Computed values

With HSE06, we obtain for the V(Ga)-V(N) associate in GaN (charge -1, spin 1/2, about C1 symmetry, nucleus: Ga with 4 N at 1.93 to 1.95 Å, 1.93 Å from the atom with the most spin) (remark: the isotropic part lacks core polarization) a smallest-magnitude principal value of the ⁶⁹Ga hyperfine tensor of -89.0 MHz, a gallium-69 hyperfine parameter along the principal axis of second-strongest coupling of -97.5 MHz and a ⁶⁹Ga principal hyperfine coupling constant (largest in magnitude) of -101 MHz.
With HSE06, we obtain for the Rh(Ga) defect in InGaZnO4 [P2/m] (Ga and Zn ordered in rows, charge +1, spin 1/2, about Cs symmetry, nucleus: Ga with 4 O at 1.88 to 1.91 Å, 3.15 Å from the atom with the most spin) (remark: the isotropic part lacks core polarization) a smallest-magnitude principal value of the ⁶⁹Ga hyperfine tensor of -6.25 MHz, a gallium-69 hyperfine parameter along the principal axis of second-strongest coupling of -7.24 MHz and a ⁶⁹Ga principal hyperfine coupling constant (largest in magnitude) of -7.33 MHz.
Calculations on the F(O)-V(Ga) associate in beta-Ga2O3 (charge +1, spin 3/2, on the Ga site with 4 O at a mean 1.84 Å and the O site with 3 Ga at a mean 1.91 Å, about Cs symmetry, nucleus: Ga with 6 O at 1.91 to 2.12 Å, 4.51 Å from the atom with the most spin) with HSE06 (remark: the ground state is unsure; the isotropic part lacks core polarization) yield a smallest-magnitude principal value of the ⁶⁹Ga hyperfine tensor of -26.2 MHz, a gallium-69 hyperfine parameter along the principal axis of second-strongest coupling of -27.3 MHz and a ⁶⁹Ga principal hyperfine coupling constant (largest in magnitude) of -27.7 MHz.